Calculated properties

crystal & space group & theory & remark & energy of mixing from Zr3Ti3Ge2P and Zr3Hf3Ge2P in the P-62m structure [meV/atom] \\
\hline
Zr₃HfTi₂Ge₂P & Amm2 & hybrid DFT (HSE06) & doubtful: it includes the strain energy of another functional's geometry & 10.30 \\